Calculated properties

| Crystal | Symmetry | Method | Computed minimum direct band gap [eV] | expt. |
|---|---|---|---|---|
| chalcopyrite ZnSiAs2 | I-42d | HSE06 | 1.77 | smallest direct gap 2.12 eV (300 K, reflectance spectra) |